Q: What does LDA give for half-Heusler MnCoTe ([111] axis strained uniaxially by +3%)?
A: The magnetization M is 1.3 μB per atom.

Q: What does SCAN+rVV10 give for NaCoF6 (R-3)?
A: The magnetization M is 0.2 μB per atom.

Task: estimate the PBEsol result for V3Cu5 (Amm2) (remark: doubtful).
Answer: magnetization M 0.1 μB per atom

Q: What does PBEsol+SOC give for NbCuCo4 (F-43m)?
A: The magnetization M is 0.5 μB per atom.

Task: estimate the PBEsol+SOC result for Ca2Rh3Li (R-3m).
Answer: magnetization M 0.1 μB per atom

Task: estimate the rVV10 result for NiC2N2SeS (Cm) ([010] axis strained uniaxially by +3%).
Answer: magnetization M 0.3 μB per atom

Q: What does rev-vdW-DF2 give for TiAgCo4 (F-43m) (remark: doubtful)?
A: The magnetization M is 0.8 μB per atom.

Task: estimate the HSE12s result for V2Se5 (C2/c).
Answer: magnetization M 0.6 μB per atom

Q: What does r2SCAN+SOC give for Cr2O (P-3m1) (at the lattice parameters of V2O)?
A: The magnetization M is 1.4 μB per atom.

Q: What does v2-sregTM give for PdNi2Al (P4/mmm) (2.5 GPa)?
A: The magnetization M is 0.2 μB per atom.

Q: What does PBEsol give for WMnO4 (Cmmm)?
A: The magnetization M is 0.0 μB per atom.

Q: What does TPSS give for Fe2PtPd (P4/mmm) (+2.4% equibiaxial strain in (001))?
A: The magnetization M is 1.7 μB per atom.

Task: estimate the r2SCAN result for Ca2CoO3 (Immm).
Answer: magnetization M 0.2 μB per atom

Q: What does HSEsol give for CaReF6 (R-3) (biaxially strained by +2% in the (11-20) plane, cell otherwise fixed)?
A: The magnetization M is 0.4 μB per atom.

Task: estimate the LDA result for MnIn (P6/mmm) (uniaxially strained by +2% along [11-20], zero transverse strain).
Answer: magnetization M 1.6 μB per atom

Task: estimate the M06-SX result for HgMn3Se3Te (P3m1) (remark: not the ground state).
Answer: magnetization M 1.9 μB per atom

Q: What does HISS give for Mg2YCo2 (I4/mmm) (remark: doubtful: it relaxed to a cell whose proportions differ from the given one's by over 8%)?
A: The magnetization M is 0.6 μB per atom.

Q: What does r2SCAN+rVV10 give for Cu2Sb-type MnAlGe (P4/nmm) (-1% uniaxial strain along [001])?
A: The magnetization M is 0.8 μB per atom.
As measured, unstrained MnAlGe (Cu2Sb type, P4/nmm) has a saturation moment per atom of 0.567 μB.

Task: estimate the HSE06 result for TaV2MoSe6 (R3) (5 GPa) (remark: doubtful).
Answer: magnetization M 0.3 μB per atom

Q: What does r2SCAN-L give for Ni10SnGe (C2/m) (remark: doubtful: the cells may be in different spin or electronic states, so their differences needn't come from the stated change)?
A: The magnetization M is 0.2 μB per atom.

Q: What does PBEsol give for ErTlSe2 (R-3m)?
A: The magnetization M is 0.7 μB per atom.

Task: estimate the HSE06 result for MnCuAl2 (P4/mmm).
Answer: magnetization M 0.8 μB per atom

Q: What does PBEsol+SOC give for MoMn2Al (Fm-3m) (-1.5% equibiaxial strain in (001))?
A: The magnetization M is 0.3 μB per atom.

Task: estimate the PBEsol result for Ti4MoCu3 (P4/mmm) (on the lattice of Ti4MoRu3).
Answer: magnetization M 0.2 μB per atom